Simulation summary

MgSnFeF6 (magnesium tin iron fluoride) (C2, monoclinic), (100) surface, 7.9 Å thick film by DFT-PBEsol -> γ_surf 0.4 J m-2
Ca-Mg-Y compound Ca2Mg6Y (P6/mmm, hexagonal), (11-20) surface, 13.6 Å thick film by r2SCAN+SOC (remark: doubtful: it includes the strain energy of another functional's geometry) -> γ_surf 0.9 J m-2